r²SCAN predicts that Ta24W7Fe (Fm-3m) has a formation energy of 0.0 eV per atom.
r²SCAN gives the O self-interstitial (O_i) in Ga2MoO6 (No. 136) a binding energy (BE) of one additional O atom of -2.02 eV, an effective volume of one added oxygen atom of 13.4 Å3 and a difference in total cell magnetic moment (with minus without one interstitial O atom) of 0.00 Bohr magnetons.
r2SCAN+rVV10 gives VZn2Ga (No. 123) (spin-unpolarized) a volume of 14 A^3/atom.
r2SCAN+U predicts that SrCu3Sn4O12 (No. 204) has a rigidity modulus of 99 GPa and a Young's modulus of 254 GPa.